Simulation summary

- amorphous SiO2 (OSiMe3: 2.1 nm⁻², OH: 2.1 nm⁻²), I atom (bonded to Hf; one of 4 alike) of intact adsorbed HfI4, adsorbate coverage of 0.69 per nm²: r2SCAN+rVV10 (remark: one small patch, and a learned potential made the glass; the surface is metastable, as it has a lower form) length of the I–Hf bond 2.79 angstrom, Δz above the uppermost heavy atom of the adsorbate-free surface 0.0 angstrom